Simulation summary

monoclinic Cl6Cs2Cu2Pb (C2/m, No. 12) was studied in r2SCAN+rVV10, where its VBM-referenced center of mass of the occupied Cu 3d partial DOS equals -0.89 eV, its electron occupation of the 3p subshell per chlorine atom equals 5.6 and its VBM-referenced center of mass of the occupied Cl 3p partial DOS equals -3.55 eV.